formula	space group	system	theory	remark	electron affinity [eV]
AgScSe2	P-3m1	(10-11) surface, ending in half a plane of Ag over Se, from the bulk band edges	r²SCAN	-	4.50
ordered Ga0.5Al0.5P(100) surface	P-4m2	terminated by GaP over AlP, from the bulk band edges	r²SCAN	-	3.92
W3MoSe4S4(0001) surface	P-6m2	terminated by S over W, S, Se and W, from the bulk band edges	HSE	-	4.18
Mg3WO6(21-34) surface	R-3	terminated by MgO over MgO2 and MgW2O5, from the bulk band edges	HSE	-	2.99
SrCo2(PO4)2	P-1	(001) surface, ending in Sr over O, from the bulk band edges	r2SCAN+U	-	1.24
WN2(100) surface	Fd-3m	terminated by half a layer of N over W, from the bulk band edges	r²SCAN	-	5.21
BaGeSi3O9(11-20) surface	P-6c2	terminated by half a layer of Si2O6 over Si, from the bulk band edges	r²SCAN	-	3.65
La2BiCuS5(100) surface	Pnma	terminated by S over Bi, from the bulk band edges	HSE	-	3.79
AgMg2InSe4	Cm	(110) surface, ending in Ag over Se, from the bulk band edges	HSE	-	4.50
ordered Mg0.25Cd0.75S(100) surface	P-43m	terminated by half a layer of Cd over 2 S, from the bulk band edges	r2SCAN+rVV10	-	4.00
FePO4-II(112) surface	-	terminated by O over O, O and PO, from the bulk band edges	r2SCAN+U	-	5.85
MnW2Se2S4(100) surface	Pc	terminated by Se over Mn, from the bulk band edges	HSE	-	4.48
Cs2NaAl3F12	R-3m	(01-12) surface, ending in 2 F over F, from the bulk band edges	r²SCAN	-	1.06
BaSr3Ti4O12(101) surface	P4/mmm	terminated by half a layer of BaO over TiO2, from the bulk band edges	HSE	-	2.29
Ca3Mg2Cu2As4(10-11) surface	P-3m1	terminated by As over Ca, from the bulk band edges	HSE	-	2.93
Ba3Ga2ZrO8(01-12) surface	P-3m1	terminated by O (out of BaO2) over BaO and Ga, from the bulk band edges	r²SCAN	-	0.98
Sr5As3H	P63/mcm	(10-11) surface, ending in half a plane of Sr2H over As, from the bulk band edges	r2SCAN+rVV10	-	1.91
Ca2SiF8	C2/m	(010) surface, ending in 2 F over Ca2SiF4, from the bulk band edges	HSE	-	0.28
K4Ru2OCl10(103) surface	I4/mmm	terminated by half a layer of KO over 2 Cl, from the bulk band edges	r2SCAN+rVV10	-	5.05
Bi3TaO7	C2221	(110) surface, ending in half a plane of O over Bi, Bi, half a plane of O and O, from the bulk band edges	r²SCAN	-	2.41
AgTaO(SeO3)2(100) surface	Cmcm	terminated by Se over O, from the bulk band edges	r2SCAN+rVV10	-	2.55
SrNi2(PO4)2·2H2O(20-1) surface	C2/m	terminated by half a layer of SrNi2 over 2 O, from the bulk band edges	r2SCAN+U	-	1.55
Ba3MgGeN4(100) surface	Pnna	terminated by 2 Ba over 2 N and 2 N, from the bulk band edges	HSE	The ionisation energy lies outside the usual range, so it may be wrong	-0.79
RbCdBr3(011) surface	Pnma	terminated by Br over Cd, from the bulk band edges	r2SCAN+rVV10	-	3.49